DFT results

- the reaction 27/2 Mo3Si(s) + Mo((CH3)3CN)2(N(CH3)2)2(g) → 7/2 Mo5Si3(s) + Si3N4(s) + 12 Mo2C(s) + 15 H2(g): r²SCAN+rVV10//rev-vdW-DF2 (remark: this method missed its lab check, putting depositions too far uphill) ZPE-uncorrected reaction energy (electronic energies only) -1.85 eV, free energy change of the reaction at 200 °C, 1 bar of each gas -12.81 eV, free energy change of the reaction at 300 °C, 1 bar of each gas -14.37 eV, free energy change of the reaction at 400 °C, 1 bar of each gas -15.98 eV
- an isolated pair of neutral Te and W atoms, lowest electronic state found: scalar-relativistic r²SCAN HOMO eigenvalue at an interatomic distance of 1.5 Å -3.89 eV, HOMO eigenvalue at an interatomic distance of 1.6 Å -4.80 eV, HOMO eigenvalue at an interatomic distance of 1.8 Å -4.70 eV, HOMO eigenvalue at an interatomic distance of 2 Å -4.72 eV, HOMO eigenvalue at an interatomic distance of 2.2 Å -4.05 eV, HOMO eigenvalue at an interatomic distance of 2.4 Å -4.31 eV